Simulation summary

| compound | system | theory | remark | result |
|---|---|---|---|---|
| Ga-Zn-O in the amorphous phase (Ga:Zn at. ratio 2:1) | O atom (bonded to 2 Ga at 1.83 to 1.84 Å), defect-free, melt-quenched sample 7 | HSE06 on r²SCAN geometries | such values missed their lab check; a learned potential made the glass | ¹⁷O quadrupolar coupling constant C_Q -6.02 MHz |
| gaseous Sn(NEtMe)2 | name: bis(ethylmethylamido)tin | G0W0@ωB97X-D3(BJ)//ωB97X-D3(BJ) | not checked against measurements | binding energy of the occupied level numbered 14 from the HOMO, degenerate sets counted once 19.1 eV; binding energy of the occupied level numbered 15 from the HOMO, degenerate sets counted once 21.5 eV; binding energy of the occupied level numbered 16 from the HOMO, degenerate sets counted once 23.6 eV; binding energy of the occupied level numbered 17 from the HOMO, degenerate sets counted once 27.0 eV |
| reaction MoBr* + H* → Mo* + HBr* on Si-terminated hexagonal MoSi2(10-11) | - | harmonic transition-state theory on optB88-vdW//rev-vdW-DF2 | the same calculation in rev-vdW-DF2 missed its lab check on barriers; the saddle is mainly another motion than the bond's breaking | log10 k<sub>fwd</sub> (s⁻¹ per site, unit coverages) at 200 °C -12.1; log10 k<sub>fwd</sub> (s⁻¹ per site, unit coverages) at 300 °C -7.5; log10 k<sub>fwd</sub> (s⁻¹ per site, unit coverages) at 400 °C -4.2; lg(k<sub>rev</sub>/s⁻¹) at 300 °C, site-normalised, unit coverages 11.1 |
| tetragonal TiSrO<sub>3</sub> | substitutional Nb on the Ti site (Nb<sub>Ti</sub>), charge +1, atom: O with 1 Nb at 1.96 Å, 1 Ti at 2.01 Å and 4 Sr at 2.67 to 2.94 Å, 2.0 Å from the defect | r²SCAN ΔSCF | such values missed their lab check | O 1s XPS chemical shift vs. the equivalent site in the defect-free crystal 0.32 eV; O 1s core-level shift with respect to the site-averaged pristine bulk value 0.32 eV; initial-state contribution to the O 1s core-level shift relative to the same site in the perfect crystal 0.26 eV; core-hole screening component of the oxygen 1s XPS chemical shift vs. the same crystallographic site in the defect-free crystal 0.06 eV |
| In-Zn-O in the amorphous phase (In:Zn at. ratio 2:1) | O atom (bonded to 4 In at 2.07 to 2.33 Å), defect-free, melt-quenched sample 6 | HSE06 on r²SCAN geometries | such values missed their lab check; a learned potential made the glass | ¹⁷O quadrupolar coupling constant C_Q -2.81 MHz |
| alpha-quartz GeO<sub>2</sub> | Pt<sub>i</sub> diffusion, path: the lowest for long-range travel along one line, charge 0 | DFT (PBEsol) | a rival form or path lies close; not checked against measurements | ΔP<sub>min</sub>, lowest principal value of the transition-state elastic dipole tensor less the orientational average of the ground-state one (P > 0 for expansion) -3.4 eV; second-largest eigenvalue of the migration dipole tensor P<sub>sad</sub> − ⟨P<sub>gs</sub>⟩, ground state averaged over its orientations, positive sign for dilation 1.2 eV; ΔP<sub>max</sub>, largest principal elastic dipole of the transition state after subtracting the orientation-averaged ground-state dipole (positive for dilatation of the crystal) 4.5 eV |
| S substituting for Rh at the Σ3 (112)[1-10] symmetric tilt grain boundary in CsCl-type RhAl | one solute atom per 0.87 nm² | DFT (PBEsol) | not checked against measurements | segregation energy at the most stable site, relative to a substitutional site in bulk RhAl (negative = favorable segregation) -1.27 eV |
| monoclinic Ga<sub>2</sub>O<sub>3</sub> | complex formed by substitutional Zn on the Ga site and substitutional Sn on the Ga site (Zn<sub>Ga</sub>–Sn<sub>Ga</sub>), charge +1, spin 1/2, on the Ga site with 4 O at a mean 1.84 Å and the Ga site with 6 O at a mean 2.00 Å, about Cs symmetry, nucleus: Ga with 6 O at 1.92 to 2.08 Å, 2.05 Å from the atom with the most spin, mean of 2 alike | r²SCAN on HSE06 geometries | the isotropic part lacks core polarization; in a test radical the isotropic part was over 25% off the all-electron value | A<sub>iso</sub>(⁶⁹Ga) -49.9 MHz; anisotropic part (A∥ − a<sub>iso</sub>)/2 of the ⁶⁹Ga hyperfine interaction -0.91 MHz |
| sapphire (Al<sub>2</sub>O<sub>3</sub>) | substitutional Au on the Al site (Au<sub>Al</sub>), charge 0, spin 1, about C3 symmetry, nucleus: Al with 6 O at 1.86 to 2.00 Å, 2.74 Å from the atom with the most spin | r²SCAN on HSE06 geometries | - | ²⁷Al C<sub>Q</sub> 3.45 MHz; spin-up minus spin-down electron count in the atom's Voronoi cell -0.004 electrons |
| the gas-phase ligand exchange GeH4 + Al(CH3)2Cl → GeH3Cl + AlH(CH3)2 | - | r²SCAN-D4//ωB97X-D3(BJ) | not checked against measurements | Δ<sub>r</sub>H(298 K) 111.0 kJ/mol |
| Si/Ti-terminated (131) surface of C54-type TiSi<sub>2</sub> containing one Zn-on-Ti point defect 0.6 Å deep | crystal axes a, b, c in order of increasing length | rev-vdW-DF2 | this method missed its lab check on pure metals | formation energy of substitutional Zn on the Ti site (referenced to the elemental solids) 2.25 eV; E<sub>seg</sub> (vs. equivalent site 4.6 Å deep, negative when this site is preferred) -0.87 eV |
| ferroelectric orthorhombic HfO<sub>2</sub> | substitutional W on the Hf site (W<sub>Hf</sub>), charge -2, spin 1, about C1 symmetry, nucleus: Hf with 7 O at 2.06 to 2.21 Å, 3.45 Å from the atom with the most spin | PBEsol on HSE06 geometries | this charge is never the stable one; the electron may be partly the host's own | spin-up minus spin-down electron count in the atom's Voronoi cell 0.006 electrons |
| transition state of the gas-phase protolysis Ti(CH3)(NH2)Cp2 + NH3 → Ti(NH2)2Cp2 + CH4 | on the singlet potential energy surface | ωB97X-D3(BJ) | - | r_Ti–C (breaking bond) 3.03 Å; Ti–C Mayer BO (bond being broken) 0.45; r_H–N (breaking bond) 1.09 Å; H–N Mayer BO (bond being broken) 0.70; d(Ti–N) of the forming bond 2.21 Å; Ti–N Mayer bond order (forming bond) 0.59 |
| Ga-Zn-O in the amorphous phase (Ga:Zn at. ratio 1:5) | O atom (bonded to 1 Ga and 3 Zn; 2.63 Å from the defect) at an O vacancy with one H 2.1 Å away (charge -1; as H on metal; the missing O was bonded to 1 Ga and 2 Zn; the metals nearest to the vacant site are Ga at 1.4 Å, Zn at 1.7 Å, Zn at 1.7 Å, Zn at 2.9 Å and Ga at 3.2 Å) | HSE06 on r²SCAN geometries | such values missed their lab check; a learned potential made the glass; metals trap two of the electrons, and in HSE06 such forms are almost never as stable as charge +1 | ¹⁷O quadrupolar coupling constant C_Q -3.67 MHz |
| amorphous multicomponent oxide with In, Ga and Zn cations in a mole ratio of 1:1:4 | 48 Zn atoms, defect-free, melt-quenched sample 5 | DFT (r2SCAN) | such values missed their lab check; a learned potential made the glass | avg. ⁶⁷Zn QCC magnitude (C_Q, all sites) 22.3 MHz; average absolute nuclear quadrupole coupling constant (C_Q) of ⁶⁷Zn for the 39 sites with 4-fold oxygen coordination 21.5 MHz; average absolute nuclear quadrupole coupling constant (C_Q) of ⁶⁷Zn for the 8 sites with 5-fold oxygen coordination 21.6 MHz |
| W diffusion along the Σ13 (31-40)[0001] symmetric tilt grain boundary in hcp Ru | - | RPBE | the same calculation in r2SCAN missed its lab check | energy of substitutional W relative to the lowest-energy W configuration there 0.00 eV; energy of the W_Ru–v_Ru pair above the most favourable W configuration there 1.33 eV; energy difference between the W interstitial or interstitialcy and the most stable state of W there 2.19 eV |